3R-gallium(II) selenide, selenium vacancy (V_Se), Wyckoff site 3a, x = 0, y = 0, z = 0.48 by HSE06 (remark: further charges may be stable) => zero phonon line (hole capture at charge -1) 1.20 eV, relaxation energy (hole capture at charge -1) 0.43 eV, mean phonon energy (hole capture at charge -1) 19 meV, lower bound on the Huang Rhys factor (hole capture at charge -1) 23.1, classical barrier to nonradiative capture (hole capture at charge -1) 0.34 eV, emission peak if radiative (hole capture at charge -1) 0.77 eV
CaIrGa3Al in Pmma, No. 51 by r²SCAN => quadrupole coupling size (Ir) 38.1 MHz, highest NQR line (Ir) 20.9 MHz
NiCo5S8 in F-43m, No. 216 by HSE06 => calculated band gap 0.32 eV
cuspidine (Ca4Si2O7F2), oxygen-on-fluorine antisite defect (O_F), 4e site (0.43, 0.51, 0.6) by r2SCAN with HSE06 band edges => emission width at 300 K (electron capture at charge 0) 0.75 eV
CoRh2Pt6 in Fmmm, No. 69 by r2SCAN+SOC => orbital moments (spins along c, Co) 0.072 μB, orbital moments (spins along c, Rh) 0.057 μB, orbital moments (spins along b, Co) 0.041 μB, orbital moments (spins along b, Rh) 0.033 μB
NbVSb4 in Cm, No. 8 by r²SCAN (remark: The state that began with all its spins parallel has lost its moments, and lies 1.0 meV per spin above this order in r2SCAN, which is far less than parallel spins do in the model. So its spins don't follow the model, and none of these values can be relied on) => Curie Weiss temperature -149 K
Sr2ZnPtO6 in R-3, No. 148 by r²SCAN => spin wave stiffness 243 meV Å², exchange stiffness 1.6 pJ/m
TaFe5 in Cmmm, No. 65 by r2SCAN+SOC => magnetic anisotropy constant 1.12 MJ/m³, magnetic anisotropy energy 0.10 meV per magnetic atom, magnetic anisotropy field 1.7 T, magnetic hardness parameter 0.71, bound on the energy product 552 kJ/m³